Simulation summary

crystal  symmetry  functional  calculated E_g [eV]
K₂B₁₂H₃Br₉  #146  r²SCAN  4.15